compound	symmetry	system	method	remark	result
hexagonal La2O3	#164	vanadium-for-La substitution, net spin moment: 0 μB for charge +2, 1 μB for charge +1	HISS	the host also self-traps holes; such values missed their lab check	classical (Franck-Condon) emission energy for radiative hole capture at charge +1 1.05 eV; E_opt (vertical), hole photoionization to the valence band from charge +2 4.08 eV
ZnSe	-	interstitial H (H_i), net spin moment: 1 μB for charge 0, 0 μB for charge -1	HSE06	one charge is never the lowest (negative U); such energies were too low in their lab check	vertical optical emission energy, conduction band to defect, charge 0 before capture 0.23 eV; vertical photoionization energy for electron emission from charge state -1 2.05 eV; classical (Franck-Condon) emission energy for radiative hole capture at charge -1 0.37 eV; E_opt (vertical), hole photoionization to the valence band from charge 0 2.19 eV
monoclinic HfO2	P21/c	Si on Hf's site next to W on Hf's site, net spin 1 μB at charge +1 and 2 μB at charge 0, in a metastable form at charge 0	DD-r²SCAN	the host also self-traps holes; such values missed their lab check	classical (Franck-Condon) emission energy for radiative hole capture at charge 0 3.30 eV; E_opt (vertical), hole photoionization to the valence band from charge +1 5.36 eV
cubic BAs	#216	interstitial H (H_i), net spin moment: 0 μB for charge +1, 1 μB for charge 0	HSE06	such energies were too low in their lab check	vertical optical emission energy, conduction band to defect, charge +1 before capture 0.86 eV; vertical photoionization energy for electron emission from charge state 0 1.40 eV; classical (Franck-Condon) emission energy for radiative hole capture at charge 0 0.43 eV; E_opt (vertical), hole photoionization to the valence band from charge +1 0.96 eV